DFT results

At the PBEsol level, W2P3N [Cm, #8] shows a nearest-neighbor distance averaged over N atoms of 1.796 Å and a nearest-neighbor distance averaged over P atoms of 1.967 Å.